monoclinic benzene (C6H6) in P21/c, -1.5% biaxial strain in the (001) plane
functional: optB88-vdW
mean electron effective mass: 1.59 m_e

rhombohedral cadmium(II) sulfide in R3m, under 1.5 GPa
functional: r²SCAN
mean electron effective mass: 0.16 m_e
measured: CdS (P63mc) at ambient pressure: electron mass 0.2 m_e (300 K)

triclinic C$_{22}$H$_{12}$O$_4$ in P$\bar{1}$
functional: PBEsol+D3(BJ)
mean electron effective mass: 2.85 m_e

rhombohedral Sc$_2$PAlO$_6$ in R3
functional: PBEsol
remark: doubtful
mean electron effective mass: 3.14 m_e

KInS2 in C2
functional: PBEsol
mean electron effective mass: 0.36 m_e

tetragonal CClP in I4mm, under 1.5 GPa
functional: MS2
mean electron effective mass: 0.92 m_e

rhombohedral dithallium oxide in R$\bar{3}$m, -0.75% [11$\bar{2}$0] uniaxial strain
functional: r2SCAN+D3(BJ)
remark: doubtful
mean electron effective mass: 0.18 m_e

monoclinic Na$_2$ZnSnSSe$_3$ in Cm
functional: PBEsol
remark: doubtful: the gap is so narrow that the bands may be inverted
mean electron effective mass: 0.16 m_e

tetragonal Cs$_2$TeCl$_4$Br$_2$ in I4/mmm
functional: PBEsol
mean electron effective mass: 0.52 m_e

triclinic C$_6$Al$_2$Cl$_{10}$N$_2$Te$_4$ in P$\bar{1}$
functional: HSE06+D3(BJ)
remark: doubtful
mean electron effective mass: 1.51 m_e

bct-boron nitride
functional: HSE06
mean electron effective mass: 0.41 m_e

monoclinic arsenic(V) chloride in C2/m, under 0.5 GPa
functional: LDA
mean electron effective mass: 0.57 m_e

C7H8Cl2O4 in C2
functional: r2SCAN+D3(BJ)-ATM
mean electron effective mass: 4.97 m_e

hexagonal ordered GaSe$_{0.75}$S$_{0.25}$ in P6$_3$mc, under uniaxial strain of +2.4% in the [1$\bar{1}$00] direction, other dimensions fixed
functional: EV93
mean electron effective mass: 0.20 m_e

orthorhombic Ca$_2$CdTe$_3$ in Immm
functional: LDA
mean electron effective mass: 0.62 m_e

trigonal ordered In$_{0.125}$Ga$_{0.375}$Al$_{0.5}$N in P3m1, +1.5% [0001] uniaxial strain
functional: r²SCAN
mean electron effective mass: 0.32 m_e

Si6H14O5 in C2, at 3 GPa
functional: optB88-vdW
mean electron effective mass: 1.02 m_e

tetragonal barium lithium orthosilicate in I$\bar{4}$2m
functional: TASK
remark: doubtful: the result may have an error that comes from the set-up or the analysis
mean electron effective mass: 1.00 m_e

orthorhombic ScHSSe in Cmc2$_1$, (010) biaxial strain, ε$_∥$ = +3%, ε$_⊥$ = 0
functional: rev-vdW-DF2
mean electron effective mass: 1.11 m_e

cubic NaBa$_2$O$_6$Cl in Fm$\bar{3}$m
functional: PBEsol
mean electron effective mass: 0.51 m_e

cubic krypton in Fm$\bar{3}$m
functional: rVV10
mean electron effective mass: 0.42 m_e
measured: Kr (solid, Fm-3m): electron mass 0.5 m_e (from Wannier series of methyl iodide impurity, impurity absorption spectra)

monoclinic Rb$_4$CuAu$_3$O$_8$ in Cm, under 2 GPa
functional: r²SCAN
mean electron effective mass: 2.29 m_e

cubic NaVN$_2$ in Fd$\bar{3}$m
functional: LDA
mean electron effective mass: 0.48 m_e

tetragonal cadmium metatitanate in I4/mcm
functional: TASK
remark: doubtful
mean electron effective mass: 0.82 m_e